First-principles data

- P6/mmm FeSn(0001) on P42/mnm TiO2(101), fit 2: r2SCAN+rVV10 (remark: this method failed a lab check: work of separation) interfacial work of separation 1.48 J/m2
- P42/mnm ZnF2(100)/P42/mnm Bi2MgO6(100) junction: r2SCAN+rVV10 with HSE06 band edges valence band discontinuity ΔEv (positive if higher in ZnF2) -1.26 eV, conduction band discontinuity ΔEc (positive if higher in ZnF2) 3.82 eV